First-principles data

An interstitial hydrogen atom in orthorhombic magnesium metagermanate [Pnma, orthorhombic] was studied in the study of a defect in DD-RSH-CAM (on r2SCAN+rVV10's structures), where its EC − ED of interstitial hydrogen (DD-RSH-CAM) equals 0.89 eV, its acceptor charge transition level (CTL) of the defect above EV in DD-RSH-CAM equals 5.81 eV and its DD-RSH-CAM depth of the defect's deepest level from the nearer band edge equals 0.89 eV.

monoclinic W₈Co₈Si₇ [Pm, monoclinic] (no spin) was studied in r2SCAN, where its volume per atom equals 13 Å³/atom.

cubic AcAs [Fm-3m, cubic] was studied in r2SCAN+rVV10, where its rigidity modulus equals 42 GPa and its Young's modulus equals 104 GPa.

CsSc13Hf6S32 [P2/m] was studied in r2SCAN+rVV10, where its ΔEf equals -2.0 eV atom⁻¹.